{"compound": "K6OSe2", "space_group": "Cmce", "system": "start: r²SCAN", "method": "derived from DFT (r2SCAN)", "band gap of the r2SCAN run from which G0W0 starts [eV]": 1.53}